Computed values

Within DFT-HSE06, orthorhombic Ca3AsN is found to have a calculated minimum direct band gap of 1.66 eV.

Within DFT-r2SCAN, triclinic Be3P4O13 (P1, no. 1) is found to have a calculated minimum direct band gap of 6.72 eV.

Within DFT-r2SCAN, cubic KNaTa2O6 (Fm-3m, no. 225) is found to have a calculated minimum direct band gap of 2.71 eV.

Within DFT-HSE06, cesium silver antimony bromide double perovskite (Fm-3m, no. 225) is found to have a calculated minimum direct band gap of 2.66 eV.

Within HSEsol, orthorhombic Tl2Cu2GeTe4 (Fmm2, no. 42) is found to have a calculated minimum direct band gap of 0.70 eV, a density of 7.73 g/cc and an energy above the lowest-energy combination of other phases of -5 meV per atom.

KZnP3O9 (R3) was studied in DFT-r2SCAN, where its calculated minimum direct band gap equals 5.59 eV.

cubic Mg(NO3)2 (magnesium nitrate) (Pa-3, no. 205) was studied in DFT-HSE06, where its calculated minimum direct band gap equals 5.97 eV.

Within DFT-HSE06, Li5NCl2 (R-3m) is found to have a calculated minimum direct band gap of 3.20 eV.

Within DFT-HSE06, trigonal ScCdSbTe (P3m1, no. 156) is found to have a calculated minimum direct band gap of 1.31 eV and a density of 5.63 g/cc.

α-RuP4 (P21/c) (no spin) was studied in DFT-r2SCAN, where its calculated minimum direct band gap equals 1.02 eV. Measurements on RuP4 (r, CdP4 type, P21/c) find a band gap of 0.38 eV (powder, 300 to 500 K, thermal gap, twice the resistivity activation energy, resistivity vs temperature).

K2NaAlAs2 (Ibam) was studied in HSEsol, where its calculated minimum direct band gap equals 2.10 eV, its density equals 2.90 g/cc and its energy above the lowest-energy combination of other phases equals -59 meV per atom. In experiments on it, the density is 2.85 g/cm³ (orthorhombic, X-ray density).

Within r2SCAN+U, ScAl2CrO6 (R3) is found to have a calculated minimum direct band gap of 3.85 eV.